SmPdGa3 (I-4m2) was studied in r2SCAN+rVV10 (remark: 4f moments left out), where its net magnetic moment μ equals 0.0 μ_B/atom.
HfSn₇O₈(SO₄)₈ (P1̄) was studied in r2SCANh, where its net magnetic moment μ equals 0.0 μ_B/atom.
Bi₂ZnO₆ (P4₂/mnm) was studied in r2SCAN, where its net magnetic moment μ equals 0.0 μ_B/atom.
Sc₂FeAl₈ (P4/mmm) was studied in r2SCAN, where its net magnetic moment μ equals 0.0 μ_B/atom.